Computed values

At the BLYP level, Ca2BiNbO6 in P4/mmm shows a V/N of 15.9 A^3/atom.
According to MS2, CsCl-type SiRu in No. 221 has a V/N of 12.4 A^3/atom.
According to PBE, Zr2VRu3Si3 in No. 38 (-2.4% isotropic strain within the (001) plane) has a V/N of 14.8 A^3/atom.
At the SevenNet-l3i5 (machine-learned potential) level, Nb2WMo3 in No. 35 (-2% isotropic strain within the (001) plane) shows a V/N of 16.4 A^3/atom.